Simulation summary

one-shot HSE06 on r2SCAN+rVV10 orbitals and geometries gives an m-Hf0.5Zr0.5O2 (111) slab in vacuum (P21/c, 5 cation layers) (interleaved Hf and Zr planes, each face modified by 4 replacement(s) of one O with 2 F per 49 Å² cell) (remark: not checked against measurements; the k-mesh can miss a band edge) an EA (bulk band edge, mean of both faces) of 5.13 eV. r2SCAN+rVV10 predicts that a freestanding (211)-oriented antipolar Pbca HfO2 thin film with a thickness of 5 cation layers (Miller indices refer to a 10.0 × 5.2 × 5.0 Å cell, 4 O per 89 Å² cell on each surface replaced by 2 F each) (remark: not checked against measurements; the k-mesh can miss a band edge) has an EA (bulk band edge, mean of both faces) of 3.50 eV. r2SCAN+rVV10 predicts that a freestanding (210)-oriented antipolar Pbca ZrO2 thin film with a thickness of 8 cation layers (Miller indices referred to a 10.1 × 5.3 × 5.1 Å cell, 3 H2O adsorbed per 74 Å² surface cell on each side) (remark: not checked against measurements; sensitive to the arrangement of H; the k-mesh can miss a band edge) has an EA (bulk band edge, mean of both faces) of 2.25 eV.